Calculated properties

We ran r2SCAN meta-GGA on Si on Mo's site in a stack of monoclinic HfO2(010) between Mo(110) electrodes with 5.6 more O per nm² (in the electrode's outer plane at interface 1, at a site bonded to 9 Mo + 2 O, 9.4×10¹³ per cm²) (remark: one site in one model; includes another atom's leaving its site) and found that its length of the Si atom's shortest bond, to Mo is 2.47 Å and its Bader charge of the Si atom is -0.44 e.